DFT results

[r²SCAN] Au4ZnIn (P21/m): CIELAB lightness = 88, a* = 1, CIE b* = 7, CIE 1976 a,b chroma = 7
[r²SCAN] SrRh2Ga2 (I4/mmm): CIELAB lightness = 77, a* = 7, CIE b* = 1, CIE 1976 a,b chroma = 7
[r²SCAN] TaZn8 (I4/mmm): CIELAB lightness = 81, a* = 0.00, CIE b* = -1, CIE 1976 a,b chroma = 1
[r2SCAN+rVV10] BaN (C2/m): CIELAB lightness = 55, a* = 8, CIE b* = 7, CIE 1976 a,b chroma = 11
[r²SCAN] Zr2Cu2GeSiP2 (P-4m2): CIELAB lightness = 75, a* = -1, CIE b* = 2, CIE 1976 a,b chroma = 2
[r²SCAN] Co2Ni9Zn (P4/mmm): CIELAB lightness = 86, a* = 0.00, CIE b* = 1, CIE 1976 a,b chroma = 1
[r²SCAN] PdAu3 (Pmmn): CIELAB lightness = 79, a* = 0.00, CIE b* = 4, CIE 1976 a,b chroma = 4
[r²SCAN] Rh5Zn (P4/mmm): CIELAB lightness = 90, a* = 0.00, CIE b* = 3, CIE 1976 a,b chroma = 3
[r²SCAN] Sr3Cu4Si2 (C2/m): CIELAB lightness = 79, a* = -2, CIE b* = 5, CIE 1976 a,b chroma = 5
[r²SCAN] La2Pd6P (R-3m): CIELAB lightness = 74, a* = -2, CIE b* = 1, CIE 1976 a,b chroma = 2
[r²SCAN] YMg11Ni (C2/m): CIELAB lightness = 88, a* = 0.00, CIE b* = -2, CIE 1976 a,b chroma = 2
[r²SCAN] NaHg2 (P6/mmm): CIELAB lightness = 83, a* = 1, CIE b* = 11, CIE 1976 a,b chroma = 11